Simulation summary

PBEsol predicts that a neutral Au-on-Y antisite in B2 YAu (space group Pm-3m) (32-atom cell, Au-rich) has a formation energy E_f of -0.94 eV.

rev-vdW-DF2 gives Sn-site Sb (3-fold site) in Sn₂SiS₄ (space group P2₁/c) (1 out of 8) an energy of substitution of 1.42 eV.

PW91 predicts that a sheet of HfZrS6 (space group Pm) (1 layer) (remark: doubtful) has an E_vac − E_CBM of 4.98 eV.

rigid-ion Morse (force field) predicts that the (100) surface of α-cristobalite SiO2 (space group P41212) (5.0 Å film) has a surface energy σ of 1.79 J m-2. Experiment gives SiO2 (amorphous) a mean surface energy of 0.259 J/m² (296 K, surface enthalpy, dried precipitated silica gel, heat of solution calorimetry).

PBE predicts that a (110) slab of GaInSe₂ (space group P4/mmm) (8.6 Å slab) has a DOS near EF (about ±0.2 eV) of 0.409 states/eV per atom.

PBEsol predicts that a (111)-oriented slab of gold (thickness ≈ 7 Å, Pt substituted for the outermost Au) (remark: doubtful) has an electron work function of 6.02 eV.

r²SCAN predicts that Nb₄AsP₃ (space group Cm) has a DOS near EF (about ±0.4 eV) of 0.243 states/eV per atom.

r2SCAN+D3(BJ) gives a sheet of InGaS2 (space group P-3m1) (1 layer) (remark: doubtful) a VBM depth below vacuum of 6.40 eV.

PBEsol predicts that Te-site Br (site 4 of 5) in ZnCd₅SeTe₅ (space group P3m1) (1 out of 15) has an energy of substitution of 0.28 eV.

PBEsol predicts that neutral Sc on the Mg site in AlScMgO₄ (space group R3m) (vs. pure elements, 28 atoms/cell) has a formation energy E_f of 0.59 eV.

PBEsol predicts that a (010) slab of In₃P₂Sb (space group Imm2) (12.9 Å slab) has a surface energy σ of 0.68 J m-2.

PBEsol predicts that a (0001) slab of hexagonal vanadium disilicide (8.4 Å slab) has a DOS near EF (about ±0.2 eV) of 0.663 states/eV per atom, a spin polarisation in the vicinity of the Fermi level of -7.15 % and a maximum spin magnetic moment on a single atom of 0.911 Bohr magnetons.